Calculated properties

Calculations on Zn3PAs (Cmme) (at 16 GPa) with PBEsol yield a density of states within about 0.4 eV of the Fermi level of 0.169 states/eV per atom. With LDA, we obtain for NbWAl10 (P312) (-1.5% biaxial strain in the (0001) plane) (remark: doubtful) a density of states within about 0.4 eV of the Fermi level of 0.298 states/eV per atom. With LDA, we obtain for Re₂MoO₉ (P4/mmm) a density of states within about 0.4 eV of the Fermi level of 0.173 states/eV per atom. Calculations on HgSb (Pbca) with PBEsol yield a density of states within about 0.4 eV of the Fermi level of 0.159 states/eV per atom. Calculations on WMoSe₂Te₂ (P2₁/m) (+1.5% uniaxial strain along [100]) with LDA yield a density of states within about 0.4 eV of the Fermi level of 0.346 states/eV per atom. With LAK, we obtain for Co9S8 (Fm-3m) (-3% uniaxial strain along [001]) a density of states within about 0.4 eV of the Fermi level of 0.424 states/eV per atom. With r2SCAN, we obtain for In₅GaBi₆ (P4̄m2) (remark: doubtful) a density of states within about 0.4 eV of the Fermi level of 0.238 states/eV per atom. Calculations on Fe₁₄CoNi (Cmmm) (-1.5% biaxial strain in the (001) plane) with PBE yield a density of states within about 0.4 eV of the Fermi level of 0.868 states/eV per atom, a spin polarisation near the Fermi level of -3.55 %, a largest spin moment on one atom of 2.517 μB, an energy relative to the unstrained cell of 6.134 meV/atom and a mean in-plane stress, positive in tension of -5.474 GPa.